## Ba3Sr3PbSnO2 in P-4m2
LDA (VWN) results
remark: doubtful: it includes the strain energy of another functional's geometry
enthalpy of mixing ΔH_mix from the P4/mmm end members Sr6PbSnO2 and Ba6PbSnO2: 18.16 meV/atom